{"compound": "Co-decorated Σ9 (221)[1-10] symmetric tilt grain boundary in fcc Cu", "system": "substituting for Cu, 2.61 solute atoms per nm²", "method": "PBEsol + Landauer transport", "remark": "the same calculation in r2SCAN missed its lab check on pure metals' clean boundaries; the solute hardly binds there; the solute's site lies off the boundary plane; the functionals differ widely on the added resistance; what a magnetic solute adds depends strongly on the functional; may not be converged", "specific resistance of one spin channel alone (spin up) [fΩ m²]": 0.579, "specific resistance of one spin channel alone (spin down) [fΩ m²]": 1.54}
{"compound": "hcp Ru (10-11)[1-210] symmetrical tilt grain boundary containing Co", "system": "substituting for Ru, 2.53 solute atoms per nm²", "method": "PBEsol + Landauer transport", "remark": "the same calculation in r2SCAN missed its lab check on pure metals' clean boundaries; what a magnetic solute adds depends strongly on the functional; the functionals differ on the solute's moment; may not be converged; its magnetic state is unsure", "specific resistance of one spin channel alone (spin up) [fΩ m²]": 0.636, "specific resistance of one spin channel alone (spin down) [fΩ m²]": 0.636}